SevenNet-0 (machine-learned potential) gives LaVO<sub>3</sub> (Pnma, #62) ((001) plane strained biaxially by +1%, remaining dimensions unchanged) an energy relative to the unstrained cell of 2.358 meV/atom and a mean in-plane stress, positive in tension of 2.933 GPa.
PBE0@PBE gives MgZnO2 (Pmc21) a theoretical band gap of 4.47 eV. As measured, Mg0.5Zn0.5O (alloy) has a band gap of 4.5 eV (film).
PBE gives zinc-blende Sn<sub>0.5</sub>Ge<sub>0.5</sub> a bulk modulus of 46 GPa.
PBE predicts that TaV<sub>3</sub>C<sub>4</sub> (P-6m2, #187) (remark: doubtful) has a density of states within about 0.2 eV of the Fermi level of 0.654 states/eV per atom.